Computed values

We ran PBEsol on Nb substituting for Si in ThSi2-type YSi2 [I41/amd] (1 in 20) and found that its energy of substitution is 0.94 eV. We ran MACE-MPA-0 (machine-learned potential) on neutral Vac_O in magnesium hafnium oxide Mg2HfO4 [I4_1/amd, tetragonal] (28-atom cell, chemical potentials of the pure elements) and found that its defect formation enthalpy ΔHf is 6.94 eV. When the intermetallic Sc5Rh6Ga(001) surface [Immm, orthorhombic] (13.3 Å thick) is calculated with GAM, the density of states within about 0.2 eV of the Fermi energy is 0.623 states/eV per atom. We ran r2SCAN on Ti4Cu5Ag7 [P-43m] and found that its volume is 15.2 Å^3/atom. We ran r2SCAN-L on the (001) face of mercury sulfide (HgS) [P4_2/mnm, tetragonal] (12.5 Å thick) and found that its EA is 5.07 eV. We ran r2SCAN on B substituting for N (5-fold site) in Ta4N5 [I4/m] (1 in 20) and found that its a is 6.891 Å, its lattice parameter c is 4.271 Å, its mean dopant–neighbour distance over the 5 closest atoms is 2.170 Å and its relative change in volume per atom is 0.892 %. We ran PBEsol+SOC on the (111) face of neptunium dihydride (NpH2) [Fm-3m, cubic] (14.8 Å thick) (remark: not the ground state; doubtful: differences from other cells or methods may come from unequal k-meshes, smearings or other settings) and found that its density of states within about 0.2 eV of the Fermi energy is 1.439 states/eV per atom, its largest atomic spin magnetic moment is 3.502 Bohr magnetons and its largest absolute orbital contribution to an atom's magnetic moment is 2.896 Bohr magnetons. When NbMo4SSe9 [Cm, monoclinic] is calculated with mTASK, the density of states within about 0.4 eV of the Fermi energy is 0.308 states/eV per atom. We ran HSE12s on the intermetallic RuPt(10-11) surface [R-3m, rhombohedral] (4.7 Å thick) (remark: doubtful: it includes the strain energy of another functional's geometry) and found that its specific surface energy is 2.34 J/m2. When the ordered Hf0.5Zr0.5Ag(110) surface [P4mm, tetragonal] (4.8 Å thick) is calculated with PBEsol, the work function φ is 4.16 eV. When neutral Vac_Hg in cadmium mercury zinc sulfide Cd2HgZnS4 [I-4, tetragonal] (32-atom cell, chemical potentials of the pure elements) is calculated with LDA (remark: doubtful: it includes the strain energy of another functional's geometry), the defect formation enthalpy ΔHf is 3.30 eV. We ran PBEsol+D3(BJ) on a neutral Ge vacancy (6-fold site) in SnGe3Si2N8 [C2/m] (28-atom cell, from the pure elements) (remark: doubtful: it includes the strain energy of another functional's geometry) and found that its defect formation enthalpy ΔHf is 7.21 eV.